First-principles data

[r2SCAN+rVV10] bare Si(001)-2×1 surface, reaction GeH4(g) → GeH3* + H* (dissociative adsorption; GeH3 goes to the C atom and H to the Si atom) at the two atoms of one dimer (bare Si and bare C), 2.36 nm² supercell: TS distance between the Ge and C atoms that become bonded = 2.64 angstrom, TS distance between the H and Si atoms that become bonded = 1.63 angstrom, transition-state interatomic distance of the Ge–H bond broken in the reaction = 1.74 angstrom, lower bound on ν‡ (imaginary mode, absolute value) = 181 cm-1